DFT results

At the PBEsol level, SiSn (space group Cm) shows a minimum Sn–neighbor distance d_min of 2.590 Å.